optB88-vdW//r²SCAN+rVV10 predicts that the reaction HfCl4 → HfCl3* + Cl* at a full inhibitor layer of aniline (bound by aniline + OH* → C6H6N* + H2O; 3.3 per nm²), less one molecule per cell, on OH-terminated hexagonal La2O3(0001) at a coverage of 10.0 OH nm⁻² (supercell area of 1.20 nm²) (remark: not checked against measurements; other bonds change too; the inhibitors move aside, over an unknown barrier; the slab has a lower form; the surface has many forms, and lower ones may exist) has a reaction energy (from the separated reactants to the adsorbed products) of -2.18 eV.
optB88-vdW//r²SCAN+rVV10 gives bis(cyclopentadienyl)dihydridomolybdenum adsorbed on a full inhibitor layer of acetic acid (bound by AcOH + NH2* → C2H3O2* + NH3; 4.3 per nm²), less one molecule per cell, on a-Si3N4 slab terminated by NH2 (4.3 nm⁻²) and NH (4.3 nm⁻²) (supercell area of 1.16 nm²) (remark: not checked against measurements; one patch of a glass that a learned potential made; the slab has a lower form) a molecular adsorption energy (negative if bound) of -1.04 eV.
r²SCAN+rVV10 gives the reaction Ru(dmbd)(CO)2* + H2 → Ru(dmbd)(CO)(H2)* + CO on hydroxylated monoclinic ZrO2(-111), with 4.5 bridging OH per nm², carrying the product of Ru(dmbd)(CO)3 → Ru(dmbd)(CO)2* + CO (supercell area of 1.33 nm²) (remark: not checked against measurements) an activation barrier (from the adsorbed state) of 1.81 eV, a transition-state energy (relative to the separated reactants) of 1.61 eV, a reaction energy (from the separated reactants to the adsorbed products) of 1.23 eV, a reaction energy (from the separated reactants to the separated products) of 1.37 eV and a desorption energy of the gaseous product of 0.14 eV.
transition-state theory on rev-vdW-DF2//r²SCAN+rVV10 predicts that the reaction HfCl4 → HfCl3* + Cl* at a full inhibitor layer of trimethoxy(propyl)silane (bound by Si(nPr)(OMe)3 → SiC6H15O3* + ½ H2; 1.4 per nm²), less one molecule per cell, on bare (0001) face of cobalt (1.47 nm² surface unit cell, gas-phase pressure of 10 Pa) (remark: not checked against measurements; from a constrained structure, not a true saddle; the product can fall back, so it assumes a further step that takes 1 s; with estimated vibrations) has a log10 of the net rate per site in s⁻¹, ignoring competing reactions (150 °C) of -0.8, a log10 of the net rate per site in s⁻¹, ignoring competing reactions (250 °C) of -0.4 and a log10 of the net rate per site in s⁻¹, ignoring competing reactions (350 °C) of -0.2.
transition-state theory on optB88-vdW//r²SCAN+rVV10 predicts that the reaction Hf(NMe2)4 → C8H23HfN4* + H* (by C-H scission, on the surface's metal atoms; Hf(NMe2)4 = tetrakis(dimethylamido)hafnium) at a full inhibitor layer of aniline (bound by aniline → C6H6N* + ½ H2; 3.9 per nm²) on bare TaN(100), cubic phase, distorted (1.54 nm² surface unit cell, gas-phase pressure of 10 Pa) (remark: not checked against measurements; a product has no bond to the surface, and might desorb; from a constrained structure, not a true saddle; its electronic state is in doubt; the ideal slab's distortion is peculiar to this cell; with estimated vibrations) has a log10 of the net rate per site in s⁻¹, ignoring competing reactions (150 °C) of -28.6, a log10 of the net rate per site in s⁻¹, ignoring competing reactions (250 °C) of -24.8 and a log10 of the net rate per site in s⁻¹, ignoring competing reactions (350 °C) of -22.2.
transition-state theory on optB88-vdW//r²SCAN+rVV10 predicts that the reaction HfCl4 → HfCl3* + Cl* at a full inhibitor layer of isopropanol (bound by iPrOH → C3H7O* + ½ H2; 3.4 per nm²) on bare (111) face of copper (1.48 nm² surface unit cell, gas-phase pressure of 10 Pa) (remark: not checked against measurements; from a constrained structure, not a true saddle; includes a rearrangement of the surface; the inhibitors move aside, over an unknown barrier; the top may be a constrained point on the way into the layer; with estimated vibrations) has a log10 of the net rate per site in s⁻¹, ignoring competing reactions (150 °C) of 1.5, a log10 of the net rate per site in s⁻¹, ignoring competing reactions (250 °C) of 1.3 and a log10 of the net rate per site in s⁻¹, ignoring competing reactions (350 °C) of 1.2.
optB88-vdW//r²SCAN+rVV10 predicts that the reaction Mo(CO)6 → Mo(CO)5* + CO* at a full inhibitor layer of 2,2,6,6-tetramethyl-3,5-heptanedione (enol) (bound by Hthd → C11H19O2* + ½ H2; 1.7 per nm²) on bare TiN(100) (1.78 nm² cell) (remark: not checked against measurements) has a reaction energy (from the separated reactants to the adsorbed products) of -0.17 eV.
transition-state theory on HSE06-D3(BJ)//r²SCAN+rVV10 predicts that bis(ethylcyclopentadienyl)ruthenium adsorbed on a full inhibitor layer of aniline (bound by aniline → C6H6N* + H*; 1.4 per nm²), less one molecule per cell, on dried amorphous SiO2, with strained, exposed Si and 1.4 free OH per nm² (1.45 nm² cell, gas at 10 Pa) (remark: not checked against measurements; crowded by its periodic images; one patch of a glass that a learned potential made; the slab has a lower form; with estimated vibrations) has a log10 of the equilibrium fractional coverage by the intact molecule, ignoring reactions (250 °C) of -3.3.
rev-vdW-DF2//r²SCAN+rVV10 gives the reaction N-H* + Ru(EtCp)2 → N-Ru(EtCp)* + EtCpH (Ru(EtCp)2 = bis(ethylcyclopentadienyl)ruthenium) at a full inhibitor layer of (dimethylamino)trimethylsilane (bound by SiMe3(NMe2) + H* → SiC3H9* + C2H7N; 2.5 per nm²) on NH2/OH/NH-terminated amorphous Si2N2O (1.7, 3.4 and 3.4 groups/nm², respectively) (supercell area of 1.18 nm²) (remark: not checked against measurements; a higher saddle may lie on the way; from a constrained structure, not a true saddle; its edge-sharing tetrahedra may be unusually reactive; one patch of a glass that a learned potential made; the slab has a lower form) a transition-state energy (relative to the separated reactants) of 2.95 eV, an activation barrier (from the adsorbed state) of 3.55 eV and a shift of the transition-state energy by the inhibitor (inhibited less uninhibited surface, each at its best site) of 1.64 eV.
transition-state theory on r²SCAN+rVV10 predicts that the reaction N-H* + RuO4 → N-RuO3(OH)* (with one of the surface's N pulled off it and onto the Ru in the product's settled form) on aminated m-HfO2(001) with 3.8 bridging NH2/nm² and 3.8 bridging OH/nm² (1.06 nm² surface unit cell, gas-phase pressure of 10 Pa) (remark: this method missed its lab check on sticking probabilities; includes a rearrangement of the surface; the product can fall back, so it assumes a further step that takes 1 s; the slab has a lower form) has a log10 of the net rate per site in s⁻¹, ignoring competing reactions (150 °C) of -5.5, a log10 of the net rate per site in s⁻¹, ignoring competing reactions (250 °C) of -4.3, a log10 of the net rate per site in s⁻¹, ignoring competing reactions (350 °C) of -3.9 and a log10 of the net rate per site in s⁻¹, ignoring competing reactions (450 °C) of -4.8.
transition-state theory on rev-vdW-DF2//r²SCAN+rVV10 predicts that the reaction [C4H9S]* + Hf(NEtMe)4 → NEtMe* + [C4H9S]Hf(NEtMe)3 (Hf(NEtMe)4 = tetrakis(ethylmethylamido)hafnium) at a full inhibitor layer of butanethiol (bound by BuSH → C4H9S* + ½ H2; 6.1 per nm²) on bare (110) face of tungsten (1.48 nm² surface unit cell, gas-phase pressure of 10 Pa) (remark: not checked against measurements; an inhibitor lifts off the surface, over an unknown barrier; from a constrained structure, not a true saddle; the final products' energy is unknown; with estimated vibrations) has a log10 of the net rate per site in s⁻¹, ignoring competing reactions (150 °C) of -116.4, a log10 of the net rate per site in s⁻¹, ignoring competing reactions (250 °C) of -95.6 and a log10 of the net rate per site in s⁻¹, ignoring competing reactions (350 °C) of -81.4.
r²SCAN+rVV10 predicts that tetrakis(dimethylamido)hafnium adsorbed on a full inhibitor layer of aniline (bound by aniline → C6H6N* + ½ H2; 3.4 per nm²) on bare WC(0001) with W termination (supercell area of 0.88 nm²) (remark: not checked against measurements; crowded by its periodic images; the layer has a lower form) has a molecular adsorption energy (negative if bound) of -1.03 eV.
transition-state theory on rev-vdW-DF2//r²SCAN+rVV10 predicts that the reaction [C6H6N]H* + Ru(EtCp)2 → [C6H6N]Ru(EtCp)* + EtCpH (Ru(EtCp)2 = bis(ethylcyclopentadienyl)ruthenium) at a full inhibitor layer of aniline (bound by aniline → aniline*; 0.9 per nm²) on amorphous Al2O3 with 7.2 F per nm² (1.11 nm² cell, gas at 10 Pa) (remark: not checked against measurements; an unconfirmed saddle; one patch of a glass that a learned potential made; the separated products may be too high; the slab has a lower form; with estimated vibrations) has a log10 of the net rate per site in s⁻¹, ignoring competing reactions (150 °C) of -16.2, a log10 of the net rate per site in s⁻¹, ignoring competing reactions (250 °C) of -13.0 and a log10 of the net rate per site in s⁻¹, ignoring competing reactions (350 °C) of -11.0.
rev-vdW-DF2//r²SCAN+rVV10 predicts that the reaction MoF5* + H2 → MoHF4* + HF on Cu2O(100) (5.6 bridging OH/nm², a model of copper's native oxide) after O-H* + MoF6 → O-MoF5* + HF, with its product in place (supercell area of 1.43 nm²) (remark: not checked against measurements; other bonds change too; the precursor's own reaction is doubtful) has a reaction energy (from the separated reactants to the separated products) of 1.80 eV and a desorption energy of the gaseous product of 0.74 eV.
transition-state theory on optB88-vdW//r²SCAN+rVV10 gives the reaction Ru(tmm)(CO)3 → C7H5O3Ru* + H* (by C-H scission; Ru(tmm)(CO)3 = tricarbonyl(trimethylenemethane)ruthenium) at a full inhibitor layer of FC6H4NH2 (bound by FC6H4NH2 → C6H5NF* + ½ H2; 2.5 per nm²) on bare Ru(0001) (1.57 nm² cell, gas at 10 Pa) (remark: not checked against measurements; assumes that the H is carried off; from a constrained structure, not a true saddle; the top may be a constrained point on the way into the layer; with estimated vibrations) a log10 of the net rate per site in s⁻¹, ignoring competing reactions (150 °C) of -12.4, a log10 of the net rate per site in s⁻¹, ignoring competing reactions (250 °C) of -10.3 and a log10 of the net rate per site in s⁻¹, ignoring competing reactions (350 °C) of -8.8.
transition-state theory on rev-vdW-DF2//r²SCAN+rVV10 gives the reaction Hf(MeCp)2Me2 → Hf(MeCp)2Me* + Me* (Hf(MeCp)2Me2 = dimethylbis(methylcyclopentadienyl)hafnium) on bare C54-TiSi2(001) (1.57 nm² cell, gas at 10 Pa) (remark: this method missed its lab check on sticking probabilities; includes a rearrangement of the surface; its electronic state is in doubt; other bonds change too; the product can fall back, so it assumes a further step that takes 1 s; the saddle may be that of another motion; the slab has a lower form) a log10 of the net rate per site in s⁻¹, ignoring competing reactions (150 °C) of 4.0, a log10 of the net rate per site in s⁻¹, ignoring competing reactions (250 °C) of 3.0, a log10 of the net rate per site in s⁻¹, ignoring competing reactions (350 °C) of 0.3 and a log10 of the net rate per site in s⁻¹, ignoring competing reactions (450 °C) of -1.8.
rev-vdW-DF2//r²SCAN+rVV10 predicts that the reaction Ru(acac)3 → C15H20O6Ru* + H* (by C-H scission; Ru(acac)3 = tris(acetylacetonato)ruthenium) on bare (111) face of platinum (supercell area of 1.67 nm²) (remark: not checked against measurements; its electronic state is in doubt) has a reaction energy (from the separated reactants to the adsorbed products) of -2.40 eV.
optB88-vdW//r²SCAN+rVV10 gives the reaction MoOF3* + H2 → MoHOF2* + HF on wurtzite CoO(0001) with 5.7 bridging OH per nm² (a model of cobalt's native oxide), carrying the product of MoOF4 → MoOF3* + F* (1.40 nm² cell) (remark: not checked against measurements; a lower path may exist; a spin crossing wasn't calculated; the precursor's own reaction is doubtful; the products lie above the transition state; the saddle covers only part of the step; this method nearly closes the oxide's gap) an activation barrier (from the adsorbed state) of 1.05 eV and a transition-state energy (relative to the separated reactants) of 0.94 eV.
optB88-vdW//r²SCAN+rVV10 predicts that the reaction [C4H9S]* + Mo(CO)6 → [C4H9S]Mo(CO)5* + CO at a full inhibitor layer of butanethiol (bound by BuSH → C4H9S* + ½ H2; 5.9 per nm²) on bare Mo(110) (1.54 nm² cell) (remark: not checked against measurements; a structure isn't fully relaxed; from a constrained structure, not a true saddle) has a transition-state energy (relative to the separated reactants) of 5.08 eV and an activation barrier (from the adsorbed state) of 5.58 eV.
transition-state theory on optB88-vdW//r²SCAN+rVV10 gives the reaction C5H13O2Si* + H2 → C5H14O2Si + H* at a full inhibitor layer of trimethoxy(propyl)silane (bound by Si(nPr)(OMe)3 + H* → SiC5H13O2* + CH4O; 2.0 per nm²) on amorphous WO3 with 4.1 × 10¹⁴ OH/cm² (model of W native oxide) (1.46 nm² surface unit cell, gas-phase pressure of 10 Pa) (remark: r2SCAN+rVV10 missed its lab check on layers' densities and losses; one patch of a glass that a learned potential made; the saddle covers only part of the step; with estimated vibrations) a log10 of the rate constant of the reaction from the adsorbed state in s⁻¹ (250 °C) of -14.2.
transition-state theory on HSE06-D3(BJ)//r²SCAN+rVV10 predicts that the reaction Ru(tmm)(CO)3 → Ru(tmm)(CO)2* + CO (Ru(tmm)(CO)3 = tricarbonyl(trimethylenemethane)ruthenium) at a full inhibitor layer of (dimethylamino)trimethylsilane (bound by SiMe3(NMe2) + H* → SiC3H9* + C2H7N; 3.3 per nm²) on Si0.5Ge0.5(100) with Si–Ge dimers each carrying OH on the Si and H on the Ge, the OH alternating sides along the row (1.22 nm² surface unit cell, gas-phase pressure of 10 Pa) (remark: not checked against measurements; from a constrained structure, not a true saddle; one random arrangement of the alloy; with estimated vibrations) has a log10 of the rate constant of the reaction from the adsorbed state in s⁻¹ (250 °C) of -48.8.
transition-state theory on r²SCAN+rVV10 gives the reaction O-[C3H9Si]* + MoO2Cl2 → O-MoOCl2(O[C3H9Si])* at a full inhibitor layer of (dimethylamino)trimethylsilane (bound by SiMe3(NMe2) + H* → SiC3H9* + C2H7N; 2.8 per nm²) on hydroxylated (0001) surface of wurtzite ZnO with 5.6 bridging OH groups per nm² (1.44 nm² surface unit cell, gas-phase pressure of 10 Pa) (remark: not checked against measurements; from a constrained structure, not a true saddle; other bonds change too; the polar slab has an unscreened field; the top may be a constrained point on the way into the layer; with estimated vibrations) a log10 of the net rate per site in s⁻¹, ignoring competing reactions (250 °C) of -8.5, a log10 of the net rate per site in s⁻¹, ignoring competing reactions (400 °C) of -6.9 and a log10 of the net rate per site in s⁻¹, ignoring competing reactions (550 °C) of -6.0.